Computed values

formula & space group & functional & remark & heat of formation [eV/atom] \\
\hline
Hf2CN & Pmmn & GGA-PBEsol & doubtful: it includes the strain energy of another functional's geometry & -1.50 \\